A substitutional phosphorus impurity at the oxygen site (PO) (3-fold site) in ZnMn₂SnO₆ (zinc manganese tin oxide) in R3 (1-in-24 replacement) was studied in r²SCAN+rVV10, where its net spin moment of the cell equals 31 μB and its largest spin moment on one atom equals 4.101 μB. Within PBEsol+SOC, a substitutional hydrogen impurity at the oxygen site (HO) (site 3 of 3) in magnesium selenate (MgSeO₄) in Pnma (1-in-32 replacement) is found to have a net spin moment of the cell of 1 μB, a largest spin moment on one atom of 0.271 μB and a largest orbital moment on one atom, in size of 0.002 μB. A neutral missing indium atom (VIn) (site 4 of 8) in In₈Te₃Se₄S in P3m1 (calculated in a cell of 48 atoms) was studied in HSE06+D3(BJ) (remark: doubtful), where its net spin moment of the cell equals 1 μB. Within PBEsol, a neutral chlorine-on-selenium antisite defect (ClSe) in Rb₂SeCl₆ in Fm3̄m (calculated in a cell of 36 atoms) is found to have a net spin moment of the cell of 1 μB and a largest spin moment on one atom of 0.346 μB. Within MGGAC, a neutral missing sulfur atom (VS) (next to 6 Sr) in RaSr₂S₃ (radium strontium sulfide) in P3̄m1 (calculated in a cell of 24 atoms) is found to have a net spin moment of the cell of 0.005 μB and a largest spin moment on one atom of 0.000 μB. A substitutional zirconium impurity at the magnesium site (ZrMg) in magnesium cyanamide (MgCN₂) in R3̄m (1-in-16 replacement) was studied in r2SCAN, where its net spin moment of the cell equals 1.999 μB and its largest spin moment on one atom equals 1.054 μB. Within vdW-DF2, a neutral missing oxygen atom (VO) (4-fold site) in LiRuBi₂O₆ (lithium ruthenium bismuth oxide) in P2₁/c (calculated in a cell of 40 atoms) (remark: not the ground state; doubtful: the moment doesn't fit the electron count, so bands are partly filled on this k-mesh) is found to have a net spin moment of the cell of 9.876 μB and a largest spin moment on one atom of 1.623 μB. A substitutional titanium impurity at the indium site (TiIn) (next to 3 As and 1 Sb) in In₈As₇Sb in P4̄m2 (1-in-16 replacement) was studied in PBEsol, where its net spin moment of the cell equals 0.926 μB and its largest spin moment on one atom equals 0.687 μB. A substitutional calcium impurity at the magnesium site (CaMg) in MgSc₂MnO₆ (magnesium scandium manganese oxide) in R3̄ (1-in-4 replacement) was studied in PBEsol, where its net spin moment of the cell equals 12 μB and its largest spin moment on one atom equals 2.518 μB. Within N12, a neutral missing rubidium atom (VRb) (6-fold site) in glaserite-type Rb₃NaRu₂O₈ (calculated in a cell of 42 atoms) is found to have a net spin moment of the cell of 11 μB and a largest spin moment on one atom of 0.913 μB. Within PBEsol, a neutral missing calcium atom (VCa) (5-fold site) in Ca₃NbN₃ (calcium niobium nitride) in Cmcm (calculated in a cell of 28 atoms) (remark: doubtful: the moment doesn't fit the electron count, so bands are partly filled on this k-mesh) is found to have a net spin moment of the cell of 0.667 μB and a largest spin moment on one atom of 0.083 μB. Within HSE06, a substitutional rhodium impurity at the iron site (RhFe) in Ba₃NbFe₂O₉ (barium niobium iron oxide) in P3̄m1 (1-in-4 replacement) is found to have a net spin moment of the cell of 14.87 μB and a largest spin moment on one atom of 4.137 μB. Within PBEsol, a substitutional iron impurity at the copper site (FeCu) in AgCu₂PS₄ in Pmn2₁ (1-in-8 replacement) is found to have a net spin moment of the cell of 3 μB and a largest spin moment on one atom of 2.449 μB. A neutral missing fluorine atom (VF) (next to 1 Cs and 5 Rb) in CsRb₄F₅ (cesium rubidium fluoride) in C2/m (calculated in a cell of 30 atoms) was studied in AK13, where its net spin moment of the cell equals 0.999 μB and its largest spin moment on one atom equals 0.012 μB. Within HISS, F substituting for O (4-fold site) in Ba2Sc2O5 in Cm (1 in 20) is found to have a net spin moment of the cell of 1 μB and a largest spin moment on one atom of 0.055 μB. Within r²SCAN0, Cr substituting for V in tetragonal scheelite BiVO4 in I41/a (1 in 4) is found to have a net spin moment of the cell of 1 μB and a largest spin moment on one atom of 0.874 μB. A substitutional gallium impurity at the nitrogen site (GaN) in copper(I) tetracyanoborate (CuBC₄N₄) in P4̄3m (1-in-16 replacement) was studied in PBEsol+SOC, where its net spin moment of the cell equals 2 μB, its largest spin moment on one atom equals 0.767 μB and its largest orbital moment on one atom, in size equals 0.002 μB. A substitutional magnesium impurity at the copper site (MgCu) in Cu₃NbS₃Se in R3m (1-in-12 replacement) was studied in TM, where its net spin moment of the cell equals 0.996 μB and its largest spin moment on one atom equals 0.274 μB. Within r²SCAN+rVV10, a substitutional bismuth impurity at the barium site (BiBa) (8-fold site) in barium orthotitanate (Ba₂TiO₄) in P2₁/c (1-in-8 replacement) is found to have a net spin moment of the cell of 1 μB and a largest spin moment on one atom of 0.177 μB. A substitutional phosphorus impurity at the sulfur site (PS) in KMgCuS₂ (potassium magnesium copper sulfide) in P1̄ (1-in-12 replacement) was studied in LDA, where its net spin moment of the cell equals 1 μB and its largest spin moment on one atom equals 0.376 μB. A neutral Mn vacancy in FrMnSb in P4/nmm (24-atom cell) was studied in r2SCAN, where its net spin moment of the cell equals 3 μB and its largest spin moment on one atom equals 4.390 μB. Bi substituting for Se (site 3 of 6) in In5Ga3Te2Se6 in P1 (1 in 12) was studied in vdW-DF-cx (remark: doubtful), where its net spin moment of the cell equals 0.331 μB and its largest spin moment on one atom equals 0.138 μB. Within r²SCAN+D3(BJ), a substitutional strontium impurity at the rubidium site (SrRb) in Rb₂K₂CdP₂ (rubidium potassium cadmium phosphide) in R3̄m (1-in-8 replacement) (remark: doubtful: the moment doesn't fit the electron count, so bands are partly filled on this k-mesh) is found to have a net spin moment of the cell of 0.750 μB and a largest spin moment on one atom of 0.055 μB. Within mBEEF, Sr substituting for Bi (6-fold site) in BiNbO4 in P-1 (25% Sr) is found to have a net spin moment of the cell of 0.999 μB and a largest spin moment on one atom of 0.171 μB.